- monoclinic Ge4SSe2Te (#12): PBEsol mean Ge-site bond distance (CN = 6) 2.798 Å
- GeZr2TiO8 (C2/m): PBEsol mean Ge-site bond distance (CN = 6) 1.931 Å
- Ge6S3Se2Te (P2/m): PBEsol mean Ge-site bond distance (CN = 6) 2.762 Å
- monoclinic TiGeSe4 (#10): rVV10 mean Ge-site bond distance (CN = 6) 2.649 Å